When ReMoO6 (P4/mmm, #123) is calculated with GGA-PBEsol, the volume per atom is 13.5 Å3/atom.